formula	space group	method	heat of formation [eV per atom]
ZrTi2Pt3Si3	P3m1	DFT (r2SCAN)	-1.08